Simulation summary

r2SCAN+rVV10 run on TlGd₂CuSe₄ (Cmcm) finished: largest atom-resolved magnetic moment = 6.98 μB, μ0M = 0.00 T, energy advantage of parallel spin alignment over the best alternative arrangement = -4 meV per magnetic atom
DFT-r2SCAN run on RuSi₁₅N₃₂(101̄1) (R3̄) (remark: may be polar) finished: surface energy per unit area = 3.7 J/m²
PBEsol against the same structure relaxed again run on Heusler Pd2ZrAl (Fm-3m), compare: structure finished: PBEsol energy relative to the lower-energy structure in its trial report = 26 meV/atom
DFT-r2SCAN run on ZrFeCo (Imma) finished: mass density = 7.90 g/cm^3, energy relative to the most stable decomposition products = 48 meV/atom, cohesive energy of the solid = 5.22 eV atom⁻¹, DOS at the Fermi level = 0.73 per eV per atom
DFT-PBEsol run on Ta₄GaC₃ (P6₃/mmc) finished: modulus of rigidity = 159 GPa, Young's modulus of elasticity = 395 GPa
DFT-r2SCAN run on AlV₂O₄ (Fd3̄m) finished: mass density = 4.57 g/cm^3, energy relative to the most stable decomposition products = -43 meV/atom, cohesive energy of the solid = 6.30 eV atom⁻¹, DOS at the Fermi level = 0.16 per eV per atom
DFT-r2SCAN run on SrCd₂Cl₆ (Pbcn) finished: B0 = 37 GPa
DFT-HSE06 run on Ru₂VIn (P4/mmm) finished: computed energy gap = 0.0 eV
DFT-r2SCAN run on B20 CoSi (P213), (201) surface, no spin finished: surface energy per unit area = 2.3 J/m²
r2SCAN+rVV10 run on Ca5ZnO6 (C2) finished: E_f = -3.0 eV atom⁻¹
DFT-r2SCAN run on Zr₄SiAs(011) (Pmc2₁) finished: surface energy per unit area = 1.7 J/m²
DFT-r2SCAN run on GaAl₂₆P₂₇(331) (F4̄3m) (remark: may be polar) finished: surface energy per unit area = 1.3 J/m²
DFT-r2SCAN run on Hf7Rh3 (P63mc) finished: magnetization M = 0.0 Bohr magnetons per atom
DFT-r2SCAN run on PmAg₂Cd (Fm3̄m) (remark: 4f moments left out) finished: magnetization M = 0.0 Bohr magnetons per atom
DFT-PBEsol run on Zr₅Pb₃ (P6₃/mcm) finished: magnetization M = 0.0 Bohr magnetons per atom
r2SCAN+rVV10 run on LiLaBi₂ (P4/nmm), V_{Bi}× finished: change in net magnetic moment per vacancy = 0.00 μB
DFT-r2SCAN run on Co3Si2 (P-3m1) finished: spin polarization P of the electric current (P < 0 for minority spin) = 0.00 %, ħω_p (minimum over directions) = 4.18 eV, largest plasma energy ħω_p along any direction = 5.02 eV, ρλ product = 12.0 10⁻¹⁶ Ω m², product of bulk resistivity and mean free path along the most favourable axis = 10.8 10⁻¹⁶ Ω m², resistivity–mean free path product along the least favorable axis = 15.3 10⁻¹⁶ Ω m²
r2SCAN, against HSE06's band edges run on Y₃IrO₆ (R3̄), Caᵢ finished: donor energy level below the bottom of the conduction band = 2.72 eV, acceptor level above the VBM = 1.13 eV, ionization energy of the deepest defect level, measured from the nearer band edge = 1.82 eV
DFT-HSE06 run on perovskite KMgF₃ finished: computed Eg (direct) = 10.02 eV
r2SCAN+rVV10 run on hexagonal PdTe (remark: with most of the surface rearranged) finished: elongation of the equilibrium morphology = 1.17, flatness of the equilibrium crystal habit = 1, average surface energy of the equilibrium crystal shape = 0.651 J/m², energy of formation of a 5 nm nanocrystal = -0.249 eV atom⁻¹, equilibrium morphology sphericity = 0.93
r2SCAN+rVV10 run on Pr3Th5As8 (R-3m), interstitial O (remark: 4f moments left out) finished: volume change on inserting one O atom = 5.2 Å³, net spin moment change of the simulation cell after inserting one oxygen atom = 0.00 μB
DFT-r2SCAN run on Ba₃SiO₅ (I4/mcm) finished: position of the hole polaron level relative to the valence band edge = 1.25 eV, hole self-trapping energy = 0.50 eV, O-centered hole polaron level depth = 1.25 eV
G0W0 from r2SCAN (with r2SCAN's spin-orbit coupling added) run on BaSn₃S₄ (Pm) finished: computed Eg^dir (G0W0+SOC) = 1.51 eV, computed difference between the direct and fundamental band gaps (G0W0+SOC) = 0.00 eV
the study of doping limits (r2SCAN, against HSE06's band edges) run on Ca₂PO₃N (Pnma) finished: p-type doping limit above the VBM = 2.13 eV, n-type Fermi-level pinning position below the conduction band edge = 2.36 eV
DFT-r2SCAN run on Nd3P2Te (P-3m1), (10-13) surface finished: surface energy per unit area = 0.8 J/m²
r2SCANh run on Y₇ZrNb₈O₃₂ (P1) finished: mass density = 5.65 g/cm^3, energy relative to the most stable decomposition products = 18 meV/atom
r2SCAN+U run on Sr₁₆V₇WO₃₂ (P4/mmm) finished: modulus of rigidity = 74 GPa, Young's modulus of elasticity = 188 GPa
r2SCAN+rVV10 run on BaSe₃(101) (P4̄2₁m) (remark: about 0.8 eV more on a face of like energy) finished: semilocal EA = 3.54 eV, IE (semilocal DFT) = 4.86 eV
r2SCAN+rVV10 run on ZrTi₃N₄ (Pm3̄m) finished: mass density = 5.93 g/cm^3, energy relative to the most stable decomposition products = 75 meV/atom, cohesive energy of the solid = 6.94 eV atom⁻¹, DOS at the Fermi level = 0.41 per eV per atom
r2SCAN, harmonic run on TiNb₃N₄ (Pm3̄m) finished: frequency of the lowest-lying optic mode at the Brillouin-zone centre (r²SCAN, imaginary taken as negative) = -199 1/cm, r2SCAN frequency of the highest-lying Γ phonon before the LO-TO correction = 495 1/cm, lowest wavenumber of the cell-doubling phonons calculated with r2SCAN (negative if imaginary) = -120 1/cm, r2SCAN most negative phonon frequency (0 if no imaginary modes) = -199 1/cm, highest r2SCAN phonon frequency = 607 1/cm
DFT-PBEsol run on chalcopyrite CdSiAs₂ finished: volume = 24 Å^3/atom
DFT-PBEsol run on Hf5Zr2N2 (C2/m), (401) surface finished: E_vac − EF = 3.7 eV